Compound & Space group & Theory & Result \\
\hline
Ca2Pd3Al9 & C2/c & r²SCAN & average Bader charge of Ca 1.27 e; average Bader charge of Pd -3.49 e; average Bader charge of Al 0.88 e \\
Lu2CoB6 & Pbam, orthorhombic & r²SCAN & D(EF) 0.21 per eV per atom \\
Mg5Bi & Cmmm & r²SCAN & imaginary dielectric function ε2 (interband only) at 3 eV 8.8; imaginary dielectric function ε2 (interband only) at 5 eV 2.0 \\
Nb2Ge & Pnma, orthorhombic & r²SCAN & single-crystal elastic constant C11 319 GPa; single-crystal elastic constant C12 158 GPa; single-crystal elastic constant C13 97.6 GPa; single-crystal elastic constant C22 270 GPa; single-crystal elastic constant C23 123 GPa; single-crystal elastic constant C33 346 GPa \\
Mg2SnNb2O8 & C2/c, monoclinic & r2SCAN shifted to the HSE06 gap & direct absorption edge (α = 1 μm⁻¹) 3.45 eV; calculated offset of the absorption onset above the band gap 0.04 eV; direct absorption edge (α = 10 μm⁻¹) 3.68 eV; optical absorption coefficient for vertical transitions at a wavelength of 589 nm 0.00 per μm; maximum theoretical PV efficiency for a 0.5-micrometer-thick absorber (direct absorption only) 1.4 % \\
Ra3SrPo4 & Cmmm, orthorhombic & r2SCAN+rVV10 & average Bader charge of Ra 1.40 e; average Bader charge of Sr 1.49 e; average Bader charge of Po -1.42 e \\
Sr3Al4Si2 & C2/m, monoclinic & r²SCAN & average Bader volume per Sr atom 20.9 Å³; average Bader volume per Al atom 19.3 Å³; average Bader volume per Si atom 40.4 Å³ \\
K3PrAc2Se6 & C2/m, monoclinic & r2SCAN+rVV10 & valence-band separation Ev1 − Ev2 0.00 eV \\